First-principles data

tBuCOOH adsorbed on bare θ-TaN(0001), ending in Ta, coverage 1.12 per nm², reacted: split into C5H9 (on Ta), O (on Ta) and OH (on Ta), 2 C-O bonds opened; r²SCAN+rVV10 (remark: this method missed its lab check; the surface is metastable, as it has a lower form; other products may be lower); reactive adsorption energy from the gas (negative if exothermic) -8.50 eV